Computed values

compound & system & theory & remark & result \\
\hline
reaction SiC* → C* + Si* on Si-terminated MnP-type RhSi(011) (axes b < a < c) & - & RPBE//rev-vdW-DF2 & the surface itself rearranges & forward activation barrier from the adsorbed reactant 0.10 eV \\
the reaction AlHF* → AlF* + H* on Rh(111) & - & r²SCAN+rVV10//rev-vdW-DF2 & the same calculation in rev-vdW-DF2 missed its lab check; a bond is so stretched that an adsorbate may be little more than its pieces; the slab's lower magnetic state isn't used & forward activation barrier from the adsorbed reactant 0.03 eV \\
bond-breaking step that turns adsorbed HN(CH3)2 into adsorbed N(CH3)2 plus hydrogen adatom on Ni/Si-terminated NiSi(111) & - & rev-vdW-DF2 & this method missed its lab check & forward activation barrier from the adsorbed reactant 0.81 eV; transition-state energy relative to the gas-phase reactant -0.74 eV \\
CH3NCH2(ads) → CH3NCH(ads) + H(ads) on the Ir(111) surface & - & optB88-vdW//rev-vdW-DF2 & the same calculation in rev-vdW-DF2 missed its lab check & forward activation barrier from the adsorbed reactant 0.68 eV; transition-state energy relative to the gas-phase reactant -1.23 eV \\
surface reaction cyclo[CH(SiCl2)CHCHCHCH]* → cyclo[CH(SiCl)CHCHCHCH]* + Cl* on a C54-TiSi2(111) surface terminated by Si & - & r²SCAN+rVV10//rev-vdW-DF2 & the same calculation in rev-vdW-DF2 missed its lab check & forward activation barrier from the adsorbed reactant 0.21 eV \\
the reaction AlHI* → AlH* + I* on Al-terminated Al3Ti(110) & - & rev-vdW-DF2 & this method missed its lab check; the top lies below the separated reactants or products & forward activation barrier from the adsorbed reactant 0.10 eV \\
the reaction Al(acac)Cl* → Al(acac)* + Cl* on Al/Ir-terminated IrAl(110) & acac: acetylacetonate & optB88-vdW//rev-vdW-DF2 & the same calculation in rev-vdW-DF2 missed its lab check & forward activation barrier from the adsorbed reactant 0.83 eV \\
AlBr2(ads) → AlBr(ads) + Br(ads) on the Mo(111) surface & - & rev-vdW-DF2 & this method missed its lab check & forward activation barrier from the adsorbed reactant 0.08 eV \\